First-principles data

gallium arsenide (GaAs) in P6_3/mmc, No. 194 was studied in PBE+D3, where its mean density of states in a window of roughly ±0.2 eV centred on EF equals 0.434 states/eV per atom, its average band velocity magnitude at EF equals 8.200 10⁵ m/s and its energy difference ΔE with respect to the zincblende phase equals 318.8 meV per atom.
hafnium chloride (HfCl3) in P6_3/mcm, No. 193 was studied in rSCAN (remark: doubtful), where its mean density of states in a window of roughly ±0.2 eV centred on EF equals 0.298 states/eV per atom.
Within PW91, Ge2Zn2SeTe3 in P4/mmm, No. 123 (remark: doubtful) is found to have a mean density of states in a window of roughly ±0.2 eV centred on EF of 0.226 states/eV per atom.
Re3FeSi4 in R3 was studied in optB88-vdW, where its mean density of states in a window of roughly ±0.2 eV centred on EF equals 0.583 states/eV per atom.